DFT results

formula	case	theory	remark	result
α-cristobalite SiO2(101) with 4.9 single silanols per nm²	reaction O-SiH(NMe2)2* + H → O-Si(NMe2)2* + H2 (hydrogen abstraction by a radical; following O-H* + SiH(NMe2)3 → O-SiH(NMe2)2* + HNMe2; the grafted Si is bonded to one O of the surface), 1.63 nm² cell	rev-vdW-DF2//r2SCAN+rVV10	not checked against measurements	transition-state energy relative to the adsorbed state -0.03 eV; transition state energy with respect to the isolated reactants -0.09 eV; E_a,rev (from adsorbed products) 0.64 eV; overall reaction barrier, maximum energy rise from any state to a subsequent state, including product desorption 0.05 eV
Si(100)-(2×1), with one F on each dimer atom	etch step (*Si)2(*SiF)SiF + CF2(g) → (*Si)2SiF-CF2-*SiF (CF2 inserting into the Si-Si dimer bond), 1.18 nm² cell	RPBE//r2SCAN+rVV10	r2SCAN+rVV10 missed its lab check on barriers; a barrierless path may exist	intrinsic activation barrier (referenced to the adsorbed reactants) 0.30 eV; barrier height relative to the separated reactants 0.44 eV; backward barrier 2.22 eV; overall energy barrier (largest rise from any state to a later one) 0.44 eV